Computed values

Task: estimate the one-shot HSE06 on r2SCAN+rVV10 orbitals and geometries result for an unsupported 8-cation-layer (011) slab cleaved from ferroelectric o-HfO2 (Pca21) (polar axis c, with 1 × (O replaced by NH) on each face per 37 Å² cell) (remark: not checked against measurements; it may have no barrier to the lower form; sensitive to the arrangement of H; only metastable; the k-mesh can miss a band edge).
Answer: E_vac − E_CBM(bulk) at the positive polar face 0.04 eV and χ (bulk CBM, P⁻ surface) 1.32 eV

Task: estimate the HSE06 on r2SCAN+rVV10 geometries result for a free-standing (010) film of 2 cation layers cut from non-polar orthorhombic (Pbcn) Hf0.5Zr0.5O2 (indexed on a 4.9 × 5.7 × 5.2 Å cell, Hf and Zr in alternate planes, bare) (remark: not checked against measurements; it may have no barrier to the lower form; only metastable; the k-mesh can miss a band edge).
Answer: electron affinity χ referenced to the bulk CBM on the side with the higher vacuum level 0.13 eV and EA (bulk band edge, lower-vacuum-level surface) -0.19 eV